Computed values

Crystal, Space group, System, Theory, Result
SnIrSr2N, P4/mmm, Mössbauer signal from 193Ir nuclei, r²SCAN, quadrupole splitting (QS) at the Ir site -8.56 mm/s; EFG tensor eigenvalue Vzz for Ir -55.5 ×10²¹ V/m²; EFG asymmetry parameter η at the Ir site 0.00
Au2IrSr8, C2/m, Mössbauer signal from 197Au nuclei, r2SCAN+rVV10, quadrupole splitting (QS) at the Au site -0.46 mm/s; EFG tensor eigenvalue Vzz for Au -4.29 ×10²¹ V/m²; EFG asymmetry parameter η at the Au site 0.26